Computed values

Zn incorporated on the Mn sublattice in K2MnSe2 in #72 (1 out of 6) was studied in r2SCAN meta-GGA (remark: not the ground state), where its total spin moment per cell equals 25 Bohr magnetons and its maximum local spin moment equals 4.426 Bohr magnetons.